First-principles data

amorphous gallium-zinc oxide (5:1 Ga:Zn), Ga atom (bonded to 4 O at 1.84 to 1.90 Å) (the lower in coupling of 2 such), pristine structure from quench run 7 / LAK on r2SCAN geometries (remark: such values missed their lab check; a learned potential made the glass; the sign means little, as η is near 1) / nuclear quadrupole coupling constant C_Q of ⁷¹Ga: 14.7 MHz
amorphous In-Ga oxide (In:Ga = 1:2), Ga atom (bonded to 5 O at 1.87 to 2.06 Å), defect-free, quenched sample 5 / LAK on r2SCAN geometries (remark: such values missed their lab check; a learned potential made the glass) / nuclear quadrupole coupling constant C_Q of ⁷¹Ga: -11.1 MHz
amorphous InGaZnO4 generated with a cooling rate of 3 K/ps, Ga atom (bonded to 4 O; 3.26 Å from the defect) at interstitial H (charge -1; as a hydroxyl; nearest metals Ga at 2.4 Å, Ga at 2.4 Å, Zn at 2.6 Å, Ga at 3.2 Å and Ga at 3.3 Å) / DFT-r2SCAN (remark: such values missed their lab check; a learned potential made the glass; it may ionize in a larger cell; metals trap two of the electrons, and in HSE06 such forms are almost never as stable as charge +1) / nuclear quadrupole coupling constant C_Q of ⁷¹Ga: -23.8 MHz / EFG asymmetry parameter η: 0.48
amorphous gallium-zinc oxide (2:1 Ga:Zn), Ga atom (bonded to 4 O; 3.46 Å from the defect) at interstitial H (charge +1; as a hydroxyl; nearest metals Ga at 2.3 Å, Zn at 2.6 Å, Zn at 2.6 Å, Ga at 3.0 Å and Zn at 3.3 Å) / DFT-r2SCAN (remark: such values missed their lab check; a learned potential made the glass) / nuclear quadrupole coupling constant C_Q of ⁷¹Ga: -23.8 MHz / EFG asymmetry parameter η: 0.68
amorphous multicomponent oxide with In, Ga and Zn cations in a mole ratio of 3:1:1, Ga atom (bonded to 4 O; 3.23 Å from the defect) at an O vacancy holding one H (charge -1; as H on metal; the missing O was bonded to 2 In and 2 Zn; nearest metals Zn at 1.7 Å, Zn at 1.9 Å, In at 2.4 Å, Zn at 2.5 Å and Ga at 3.2 Å) / LAK on r2SCAN geometries (remark: such values missed their lab check; a learned potential made the glass; it may ionize in a larger cell; metals trap two of the electrons, and in HSE06 such forms are almost never as stable as charge +1; includes a lasting rearrangement of the glass) / nuclear quadrupole coupling constant C_Q of ⁷¹Ga: 16.6 MHz
amorphous Ga-Zn oxide (Ga:Zn = 1:1), Ga atom (bonded to 4 O; 3.53 Å from the defect) (the lower in coupling of 2 such) at an O vacancy with one H 2.4 Å away (charge -1; as H on metal; the missing O was bonded to 1 Ga and 2 Zn; the metals nearest to the vacant site are Ga at 1.4 Å, Zn at 1.6 Å, Zn at 1.7 Å, Ga at 3.3 Å and Ga at 3.4 Å) / LAK on r2SCAN geometries (remark: such values missed their lab check; a learned potential made the glass; metals trap two of the electrons) / nuclear quadrupole coupling constant C_Q of ⁷¹Ga: -13.5 MHz
amorphous multicomponent oxide with In, Ga and Zn cations in a mole ratio of 1:3:6, Ga atom (bonded to 4 O; 3.97 Å from the defect) at an O vacancy (charge 0; the missing O was bonded to 2 Ga and 2 Zn; nearest metals Ga at 1.5 Å, Zn at 1.6 Å, Zn at 2.3 Å, Ga at 2.7 Å and Ga at 3.5 Å) / LAK on r2SCAN geometries (remark: such values missed their lab check; a learned potential made the glass) / nuclear quadrupole coupling constant C_Q of ⁷¹Ga: 15.3 MHz
amorphous multicomponent oxide with In, Ga and Zn cations in a mole ratio of 1:3:2, Ga atom (bonded to 4 O; 3.80 Å from the defect) at an O vacancy holding one H (charge -1; as H on metal; the missing O was bonded to 2 Ga and 1 Zn; nearest metals Ga at 1.5 Å, Ga at 1.6 Å, Zn at 2.0 Å, Ga at 3.5 Å and Zn at 3.5 Å) / HSE06 on r2SCAN geometries (remark: such values missed their lab check; a learned potential made the glass; metals trap two of the electrons, and in HSE06 such forms are almost never as stable as charge +1) / nuclear quadrupole coupling constant C_Q of ⁷¹Ga: -15.2 MHz
amorphous In-Ga-Zn oxide (In:Ga:Zn = 3:2:1), Ga atom (with a share of the trapped electrons; neighbours O at 1.89, 1.90 and 1.90 Å; nearest metal Zn at 2.65 Å; 2.68 Å from the defect) at interstitial H (charge -1; as a hydroxyl; nearest metals In at 2.6 Å, In at 2.6 Å, Ga at 2.7 Å, In at 2.7 Å and Ga at 3.0 Å) / HSE06 on r2SCAN geometries (remark: such values missed their lab check; a learned potential made the glass; it may ionize in a larger cell; metals trap two of the electrons, and in HSE06 such forms are almost never as stable as charge +1) / nuclear quadrupole coupling constant C_Q of ⁷¹Ga: -9.5 MHz / EFG asymmetry parameter η: 0.19
amorphous multicomponent oxide with In, Ga and Zn cations in a mole ratio of 1:4:1, Ga atom (bonded to 5 O; 3.79 Å from the defect) at interstitial H (charge +1; as a hydroxyl; nearest metals Ga at 2.5 Å, Ga at 2.6 Å, Ga at 2.6 Å, Ga at 3.1 Å and Ga at 3.2 Å) / HSE06 on r2SCAN geometries (remark: such values missed their lab check; a learned potential made the glass) / nuclear quadrupole coupling constant C_Q of ⁷¹Ga: 11.4 MHz
amorphous multicomponent oxide with In, Ga and Zn cations in a mole ratio of 2:3:1, Ga atom (bonded to 4 O at 1.80 to 1.86 Å) (the higher in coupling of 2 such), pristine structure from quench run 7 / r2SCAN with semicore states (remark: such values missed their lab check; a learned potential made the glass) / nuclear quadrupole coupling constant C_Q of ⁷¹Ga: 20.1 MHz
amorphous indium-gallium oxide (1:1 In:Ga), Ga atom (bonded to 5 O; 2.72 Å from the defect) at interstitial H (charge -1; as a hydroxyl; nearest metals Ga at 2.3 Å, Ga at 2.6 Å, In at 2.6 Å, Ga at 2.7 Å and In at 2.7 Å) / HSE06 on r2SCAN geometries (remark: such values missed their lab check; a learned potential made the glass; metals trap two of the electrons, and in HSE06 such forms are almost never as stable as charge +1; includes a lasting rearrangement of the glass) / nuclear quadrupole coupling constant C_Q of ⁷¹Ga: 9.5 MHz